Calculated properties

Ru(EtCp)2 adsorbed on Ru(10-15) precovered with 5.9 CO per nm² (surface cell area 1.69 nm²) was studied in RPBE//rev-vdW-DF2 (remark: the same calculation in rev-vdW-DF2 missed its lab check on clean surfaces; an adsorbate's ring lies on the surface, and has nearly left its metal), where its surface binding energy of the adsorbate, Eb (negative if bound) equals 0.80 eV and its E_ads − E_ads(clean surface), positive if weaker equals 0.50 eV.